At the PET-OMat-S (machine-learned potential) level, ZnMnO2 (C2/m) shows a volume of 10.8 Å³/atom.